Cu2InAlSe4 [I-4], Cu vacancy, site 2c at 0 0.5 0.25 | DD-RSH-CAM | (-/0) acceptor level above the valence band 0.08 eV | (-/0) acceptor level below the conduction band 1.96 eV
diamond-cubic Ge [Fd-3m], In on Ge's site next to N on Ge's site | HSE | (-/0) acceptor level above the valence band 0.64 eV | (-/0) acceptor level below the conduction band 0.11 eV
strontium aluminum phosphide Sr3AlP3 [Cmce], strontium vacancy, Wyckoff site 8f, x = 0, y = 0.17, z = 0.15, optimal growth conditions for forming this defect | r2SCAN+rVV10 with HSE06 band edges | defect formation energy with EF halfway between the VBM and CBM 2.27 eV
Li3Ga2 [R-3m], (01-12) surface, ending in half a plane of Li over Li and Ga | r²SCAN | directionally averaged tensile surface stress 0.5 N/m
tungsten molybdenum sulfide WMoS4 [P-6m2], fluorine at the sulfur position, 2g position, fractional coordinates 0, 0, 0.38, growth environment where the defect forms most readily | r2SCAN+rVV10 with HSE06 band edges | defect formation energy with EF halfway between the VBM and CBM 1.42 eV
Ba2Mg12Sn7 intermetallic [P-3], (11-20) face, terminated by a half layer of Ba2Sn, with Mg beneath | r²SCAN | surface energy γ 0.74 J m-2
CaPtGa intermetallic [Pnma], (101) face, Ca2Pt-terminated, with Ga beneath | r²SCAN | WF 2.81 eV
Cd0.743Mg0.257Te [F-43m], random alloy | HSE | computed energy band gap 1.98 eV
matlockite-type SrClF [P4/nmm], strontium self-interstitial | r2SCAN with HSE06 band edges (remark: further charges may be stable) | unpaired-spin count for q = +2 0.00 | unpaired-spin count for q = +1 1 | unpaired-spin count for q = 0 2
YAgSe2 [P-421m], (110) surface, ending in half a plane of Ag over Se, from the bulk band edges | HSE | ionization potential 5.87 eV
barium titanium copper arsenide BaTiCuAs2 [I-4m2], dilute Nb solute | r²SCAN (remark: it replaces Ti; with a chemical potential of -1.73 eV for the replaced atom) | impurity solution energy relative to its pure element -0.55 eV
mercury beryllium sulfide HgBeS2 [I-42d], (110) face, S-terminated, with HgBe beneath, from the bulk band edges | HSE | E_vac − E_CBM 3.97 eV